First-principles data

PW6B95-D3(BJ)//ωB97X-D3(BJ) run on the gas-phase silylation Ti(N(CH3)2)4 + SiH2Cl2 → Ti(N(CH3)2)3(SiHCl2) + HN(CH3)2 (remark: not checked against measurements) finished: reaction enthalpy at 298 K = 45.3 kJ/mol
PW6B95-D3(BJ)//ωB97X-D3(BJ) run on vapor-phase conversion of MoCl4 and GeH3 into MoCl3 and GeH3Cl by an abstraction mechanism (remark: the same calculation in ωB97M-V missed its lab check on transition metals' reaction enthalpies) finished: reaction enthalpy at 298 K = -70.0 kJ/mol
ωB97M-V//ωB97X-D3(BJ) run on gas-phase proton-transfer reaction SiH2I2 + HBr → SiHBrI2 + H2 finished: reaction enthalpy at 298 K = -71.6 kJ/mol, Gibbs energy of reaction at 100 °C and 1 bar = -63.2 kJ/mol, Gibbs energy of reaction at 200 °C and 1 bar = -61.0 kJ/mol, Gibbs energy of reaction at 300 °C and 1 bar = -58.9 kJ/mol, Gibbs energy of reaction at 400 °C and 1 bar = -57.0 kJ/mol
PBE0-D3(BJ)//ωB97X-D3(BJ) run on metathesis reaction Mo(CH2CHCH2)4 + Zn(C2H5)2 → Mo(CH2CHCH2)3(C2H5) + Zn(CH2CHCH2)(C2H5) in the gas phase (remark: not checked against measurements) finished: reaction enthalpy at 298 K = 44.4 kJ/mol
PBE0-D3(BJ)//ωB97X-D3(BJ) run on metathesis reaction NbCl5 + GeH4 → NbHCl4 + GeH3Cl in the gas phase (remark: not checked against measurements) finished: reaction enthalpy at 298 K = 36.8 kJ/mol
PW6B95-D3(BJ)//ωB97X-D3(BJ) run on the gas-phase abstraction Mo((CH3)3CN)2Cl2 + CH3 → Mo(CH3C(CH2)(CH3)N)((CH3)3CN)Cl2 + CH4 (remark: the same calculation in ωB97M-V missed its lab check on transition metals' reaction enthalpies; a species has a lower, rearranged form) finished: reaction enthalpy at 298 K = -13.9 kJ/mol
PW6B95-D3(BJ)//ωB97X-D3(BJ) run on the gas-phase abstraction Al(C2H5)3 + H → Al(CH3CH)(C2H5)2 + H2 finished: reaction enthalpy at 298 K = -49.6 kJ/mol
r2SCAN-D4//ωB97X-D3(BJ) run on oxidative addition reaction IrCl3 + H2O → IrH(OH)Cl3 in the gas phase (remark: the same calculation in ωB97M-V missed its lab check on transition metals' reaction enthalpies; strong spin-orbit coupling is left out) finished: reaction enthalpy at 298 K = -46.4 kJ/mol
r2SCAN-D4//ωB97X-D3(BJ) run on gas-phase protolysis RhCp(CO)2 + CH3CH2OH → Rh(CH3CH2O)(CO)2 + CpH (remark: the same calculation in ωB97M-V missed its lab check on transition metals' reaction enthalpies) finished: reaction enthalpy at 298 K = 138.4 kJ/mol
PBE0-D3(BJ)//ωB97X-D3(BJ) run on the gas-phase protolysis Cu(dmap)2 + HCOOH → Cu(HCOO)(dmap) + Hdmap, Hdmap: 1-dimethylamino-2-propanol, dmap: 1-dimethylamino-2-propoxide (remark: the same calculation in ωB97M-V missed its lab check on transition metals' reaction enthalpies) finished: reaction enthalpy at 298 K = 8.0 kJ/mol
PBE0-D3(BJ)//ωB97X-D3(BJ) run on gas-phase proton-transfer reaction Nb(CH3)3Cl2 + N2H4 → Nb(NH2NH)(CH3)3Cl + HCl (remark: the same calculation in ωB97M-V missed its lab check on transition metals' reaction enthalpies) finished: reaction enthalpy at 298 K = 10.8 kJ/mol
PBE0-D3(BJ)//ωB97X-D3(BJ) run on formation of Y(N(CH3)2)Cl2 and Al(N(CH3)2)2Cl from YCl3 and Al(N(CH3)2)3 via gas-phase ligand exchange (remark: not checked against measurements) finished: reaction enthalpy at 298 K = 20.8 kJ/mol
r2SCAN-D4//ωB97X-D3(BJ) run on the gas-phase abstraction Ru(CH2CHCH2)2(cod) + OH → Ru(cyclo[CH2CH2CHCHCH2CHCHCH])(CH2CHCH2)2 + H2O, cod: 1,5-cyclooctadiene (remark: the same calculation in ωB97M-V missed its lab check on transition metals' reaction enthalpies) finished: reaction enthalpy at 298 K = -93.4 kJ/mol
ωB97M-V//ωB97X-D3(BJ) run on gas-phase proton-transfer reaction Al(CH3)3 + HBr → Al(CH3)2Br + CH4 finished: reaction enthalpy at 298 K = -172.3 kJ/mol, Gibbs energy of reaction at 100 °C and 1 bar = -170.4 kJ/mol, Gibbs energy of reaction at 200 °C and 1 bar = -169.9 kJ/mol, Gibbs energy of reaction at 300 °C and 1 bar = -169.3 kJ/mol, Gibbs energy of reaction at 400 °C and 1 bar = -168.5 kJ/mol
PW6B95-D3(BJ)//ωB97X-D3(BJ) run on the gas-phase protolysis InCl3 + H2O2 → In(OOH)Cl2 + HCl finished: reaction enthalpy at 298 K = 82.8 kJ/mol
PBE0-D3(BJ)//ωB97X-D3(BJ) run on gas-phase insertion pathway from B(CH3)3 + SiCl2 to CH3B(CH3)SiCl2CH3 finished: reaction enthalpy at 298 K = -147.4 kJ/mol